Crystal  Space group  Case  Theory  Remark  Result
perovskite-structured LaAlO₃  -  film with +2% biaxial strain in the (111) plane, R3̄c symmetry, pseudocubic frame with a ≤ b ≤ c, single-domain state at constant strain and 0 K  PBEsol  not checked against measurements  ⟨εs⟩ 28.6; total (electronic + ionic) out-of-plane dielectric constant 30.3; static dielectric constant along a 28.6; b-axis static dielectric constant 28.6; static k value in the c direction 28.6
bare (111) face of iridium  -  reaction BuSH → SBu* + H* (by S-H scission; BuSH = butanethiol), simulation cell cross-section 1.02 nm²  rev-vdW-DF2//r2SCAN+rVV10  r2SCAN+rVV10 missed its lab check on barriers  activation barrier from the adsorbed state 0.24 eV; ETS − E(separated reactants) -1.41 eV
diffusion of the interstitial O in bulk L12 Al3Sc  -  -  RPBE  not checked against measurements  E_mig 0.52 eV
H loss from SiHN(C(CH₃)(NCH₃))(CH₃)* to give SiN(C(CH₃)(NCH₃))(CH₃)* + H* on the Ni-terminated (100) facet of δ-Ni₂Si (axis order b < a < c)  -  -  rev-vdW-DF2  the surface itself rearranges  stretched Si-H bond length in the TS geometry (bond breaking) 2.64 angstrom; ν‡ (magnitude of the imaginary frequency, fixed slab) 176 cm-1; net charge on the adsorbate at the saddle point (Bader partitioning) 0.13 e; ZPE correction to the forward barrier -0.05 eV
monoclinic HfO2  P21/c  interstitial O, charge 0, on the O site with 3 Hf at 2.04 to 2.14 Å  r2SCAN  -  O Bader charge (one atom, 0.0 Å from the defect center) -0.71 e; O Bader charge (one atom, 1.5 Å from the defect center) -0.71 e; Hf Bader charge (one atom, 2.2 Å from the defect center) 2.65 e; Hf Bader charge (one atom, 2.3 Å from the defect center) 2.65 e; Hf Bader charge (one atom, 2.5 Å from the defect center) 2.65 e; O Bader charge (one atom, 2.5 Å from the defect center) -1.28 e
amorphous InGaZnO_x (In/Ga/Zn molar ratio 3/1/2)  -  O atom (bonded to 4 In; 3.14 Å from the defect) at an O vacancy (charge +2; the missing O was bonded to 3 In and 1 Zn; nearest metals In at 2.4 Å, In at 2.5 Å, In at 2.6 Å, Zn at 2.8 Å and In at 3.5 Å)  r2SCAN  not checked against measurements; a learned potential made the glass; without the cell's charged background, about 0.2 eV higher per unit of positive charge; with the core hole its sign may differ  initial-state O 1s binding energy relative to the average for oxygen in the defect-free film 0.08 eV; O 1s binding energy shift without final-state effects, relative to the same atom in the absence of the defect 0.06 eV
ZnInGaO₄ (indium gallium zinc oxide)  #160  Ce(Ga) defect  DD-RSH-CAM  -  nearest-neighbor Ce-O distance (charge state +1) 2.11 angstrom; off-center distance of the Ce dopant, charge state +1 0.04 angstrom; nearest-neighbor Ce-O distance (charge state 0) 2.20 angstrom; off-center distance of the Ce dopant, charge state 0 0.06 angstrom
MIM capacitor with TiN(001) electrodes, amorphous HfO₂ and amorphous SiO₂ dielectrics and 1.7 added O per nm²  -  O atom (bonded to 2 Si at 1.60 to 1.63 Å with an angle of 148°; 4.4 Å into the amorphous SiO2 from the electrode's outer plane) in a stack  r2SCAN  one small model of the interface  O Bader charge (ground state) -1.68 e; screening charge (electrons gained) on the core-hole atom in bands within roughly 1 eV of EF 0.00
Ru (ruthenium)  #194  magnesium on the ruthenium sublattice at the γus configuration for (0001) slip by 1/3[11̄00]  RPBE on r2SCAN geometries  not checked against measurements; the reference site may not be converged  segregation energy at the site closest to the fault plane (negative = bound) -0.656 eV
gaseous SiH2FCl⁺  -  doublet, cation of: chlorofluorosilane  ωB97X-D3(BJ)  -  least positive Hirshfeld spin population of any hydrogen atom 0.03; highest hydrogen atomic spin population (Hirshfeld) 0.29; unpaired spin population on fluorine from Hirshfeld analysis 0.02; unpaired spin population on chlorine from Hirshfeld analysis 0.49
LiTaO₃ (lithium tantalate)  #161  structure type LiNbO₃, uniaxial strain ⊥ (0001), laterally clamped  PBEsol  past the first instability in r2SCAN  Cauchy stress at 12% tensile strain 24.6 GPa; Cauchy stress at 15% tensile strain 27.5 GPa; Cauchy stress at 18% tensile strain 30.0 GPa; Cauchy stress at 19.5% tensile strain 30.5 GPa; Cauchy stress at 21% tensile strain 30.6 GPa; Cauchy stress at 24% tensile strain 30.6 GPa
Ti substituting for one W atom at a depth of 4.4 Å in W(110)  -  -  RPBE on rescaled rev-vdW-DF2 geometries  the same calculation in rev-vdW-DF2 missed its lab check on pure metals  substitution energy of Ti for W relative to bulk Ti and bulk W -0.79 eV
4H-silicon carbide  -  migration of the Bi(Si)–V(Si) pair, path: the lowest for long-range travel within one plane, charge +1  PBEsol  a rival form or path lies close; the supercell may bias an open shell's anisotropy; not checked against measurements  ∂Em/∂ε_biax in the (001) plane, tensile strain positive -311 meV/%; minimum strain derivative of the migration barrier over orientations, uniaxial stress along [100] (tensile strain positive) -183 meV/%; largest (most positive) strain coefficient of the migration energy among orientations, under uniaxial tension along [100] -23 meV/%
the reaction Zn(iPr-amd)(C2H5)* → Zn(C2H5)* + iPr-amd* on Co(0001)  -  iPr-amd: N,N'-diisopropylacetamidinate  rev-vdW-DF2  -  stretched Zn-N bond length in the TS geometry (bond breaking) 2.55 angstrom; ν‡ (magnitude of the imaginary frequency, fixed slab) 31 cm-1; net charge on the adsorbate at the saddle point (Bader partitioning) -0.47 e; ZPE correction to the forward barrier -0.03 eV
vitreous ZrO₂  -  one H2 molecule, most stable location in one simulation box, center-to-nearest-atom distance in undisturbed glass: 2.21 Å, shortest contact: H···O 2.28 Å  PBE0-D3(BJ) on r2SCAN+rVV10 geometries  not checked against measurements; a learned potential made the glass; bonds of the glass change; for the intact gas, which may also react with the glass  energy of solution from the gas phase (negative if energetically favourable) 0.21 eV
hydroxylated α-Al2O3(0001), with 15.3 bridging OH per nm², after adsorbing 2.9 HF per nm²  -  1.37 nm² cell  RPBE//r2SCAN+rVV10  a rebuilt layer, which a real surface needn't reach  shift of the vacuum level from the unmodified surface, relative to the potential deep in the slab 0.87 eV
Hf(NMe2)4 adsorbed on Mo(110), with half a layer of O in threefold hollows (2×1)  -  molecularly adsorbed at 0.89 per nm²  r2SCAN+rVV10  partly dissociated, with a bond stretched by over 18%; at best metastable, as a reacted form is lower in r2SCAN+rVV10  d_min(N_ads-Mo_surf) 2.30 angstrom; d_min(Hf_ads-O_surf) 2.18 angstrom; largest change in Hf-N bond length on adsorption 0.417 angstrom; largest change in C-N bond length on adsorption 0.043 angstrom; largest change in C-H bond length on adsorption -0.010 angstrom
electron-induced loss of a singly charged iodine cation from gas-phase YCl₂I leaving neutral YCl₂ and 2 free electrons  -  -  ωB97M-V//ωB97X-D3(BJ)  not checked against measurements; includes a large, rough spin-orbit shift  thermochemical reaction threshold ΔE(0 K) 14.13 eV
vacancy-compensated Ca-doped Pca2₁ HfO₂, Ca on 3.12% of cation sites and vacancies on 1.56% of O sites  -  (001) film, +2% biaxial strain, one Hf₃₁CaO₆₃ SQS  r2SCAN+rVV10  not checked against measurements  a 5.340 angstrom; b lattice parameter 5.122 angstrom; unit-cell dimension along the c axis 5.006 angstrom
Mo on S's site beside a vacancy of S across the layer in free-standing monolayer 2H-MoS2  -  -  r2SCAN+rVV10  -  most stable charge state for EF at midgap 0.00 e
amorphous InGaZnO_x (In/Ga/Zn molar ratio 2/1/1)  -  O atom (of a hydroxyl; neighbours Zn at 2.06 Å (which has 5 O), Ga at 2.08 Å (5 O), In at 2.12 Å (6 O); H at 0.997 Å; 1.0 Å from the defect) at interstitial H (charge +1; as a hydroxyl; nearest metals Zn at 2.5 Å, Ga at 2.5 Å, In at 2.6 Å, Ga at 2.7 Å and In at 2.8 Å), broadened by 1 eV, energy scale aligned to the experimental peak of ZnO  r2SCAN with half a core hole  not checked against measurements; a learned potential made the glass  maximum cross section σ_max of the sole O K-edge absorption peak 1.75 Mb
GaN (gallium nitride)  #186  B4 structure, compression ∥ [21̄1̄0], uniaxial stress state  r2SCAN  -  E (small strain) 303 GPa
gaseous PtMe3⁺  -  cation of: trimethylplatinum  ωB97M-V//ωB97X-D3(BJ)  -  ground-state spin multiplicity (2S + 1) 1
the gas-phase dissociation SeF4 → SeF3 + F  -  -  PBE0-D3(BJ)//ωB97X-D3(BJ)  not checked against measurements  energy required to break the bond at T = 0 K 3.75 eV
gas-phase dissociation i-Si4H10⁺ → SiH(SiH3)2⁺ + SiH3  -  -  ωB97M-V//ωB97X-D3(BJ)  not checked against measurements  ΔE_diss(0 K) 1.51 eV
amorphous SiCN:H with a hydrogen content of 21 at.% (simulation cell Si₄₆N₃₂C₂₆H₂₈)  -  one NH3 molecule  r2SCAN+rVV10  not checked against measurements; the glass is a bond-switching model; for the intact gas, which may also react with the glass; in some cells one of the path's saddles is unconfirmed, so the barrier may be too low, or a lower path may be missing, or counted from a lower form of the glass  5-cell median of the bottleneck energy on the easiest permeation path through the glass, relative to the permeant in vacuum 1.86 eV; E_perm incl. ZPE (top of easiest path through the glass vs. free gas, median of 5 cells) 2.01 eV; activation energy for diffusion, from the most stable site to the top of the easiest path through the glass (median of 5 cells) 2.45 eV; zero-point-corrected migration barrier (maximum along the most favorable pathway through the glass, referenced to the deepest site, median of 5 simulation cells) 2.46 eV
the second transition state in the aqueous cleavage of the Si-N bond of Si(OSiH3)(NH2)2-NHSiH3 (a cluster model of silicon oxynitride) by HF2⁻  -  3 further explicit waters, etchant at 1 mol/L, associative path; at this point: H transfer  B3LYP-D4/C-PCM  -  interatomic distance r(Si-N) for the bond to the departing group 1.903 angstrom; absolute value of the imaginary frequency 748 cm-1
loss of H⁺ from gas-phase CH₂SH⁺ leaving neutral H₂CS  -  parent molecule: sulfanylmethyl radical  ωB97M-V//ωB97X-D3(BJ)  not checked against measurements  ΔE_diss(0 K) 7.82 eV
vitreous MgSiO₃  -  one H2 molecule  transition-state theory on r2SCAN on r2SCAN+rVV10 geometries  not checked against measurements; a learned potential made the glass; uncertain by an order of magnitude or more; a real film may be far more permeable; in some cells counted from a lower form of the glass, or a lower path may be missing  log10 P (P in mol m⁻¹ s⁻¹ Pa⁻¹, dilute gas, 25 °C, median of 5 cells) -39.2; log10 P (P in mol m⁻¹ s⁻¹ Pa⁻¹, dilute gas, 200 °C, median of 5 cells) -29.7; log10 P (P in mol m⁻¹ s⁻¹ Pa⁻¹, dilute gas, 400 °C, median of 5 cells) -24.9; log10 P (P in mol m⁻¹ s⁻¹ Pa⁻¹, dilute gas, 900 °C, median of 5 cells) -20.0
reaction Pt(acac)2(g) + H2(g) → Pt(s) + 2 CH3C(O)CHCCH2(g) + 2 H2O(g)  -  acac: acetylacetonate  ωB97M-V with measured sublimation enthalpies  this method missed its lab check  ΔH(298 K) of reaction 1.50 eV
Mg₃Ir  #185  crystal structure from r2SCAN  r2SCAN + spin-orbit coupling  -  (ρ₀λ)_a, constant mean free path 18.3 ×10⁻¹⁶ Ω m²; resistivity–mean free path product for transport along c, constant-λ approximation 18.1 ×10⁻¹⁶ Ω m²; ρ·λ (constant-MFP model, with ρ taken as 3/Tr σ) 18.2 ×10⁻¹⁶ Ω m²
the aqueous cleavage of the Si-N bond of Si(NH2)2(OH)-NHSiH3 (a cluster model of silicon nitride) by water (helped by H2SO4)  -  3 further explicit waters, etchant at 1 mol/L, its parts already together, associative path  ωB97M-V/SMD//B3LYP-D4  this method missed its lab check  ΔGRC relative to isolated reactants (T = 25 °C) -22.6 kJ/mol; G_rel of the 1st TS (forming Si–O bond, 25 °C, zero at separated reactants) -20.7 kJ/mol; Gibbs energy change from the separated reactants to the first intermediate (adduct) at 25 °C -52.4 kJ/mol; free energy of intermediate 2 (an adduct) with respect to the isolated reactants at 25 °C -82.3 kJ/mol; G_rel of the 3rd TS (H transfer, T = 25 °C, zero at separated reactants) -53.5 kJ/mol; Gibbs free energy change for forming the third intermediate (adduct) from the isolated reactants at 25 °C -68.4 kJ/mol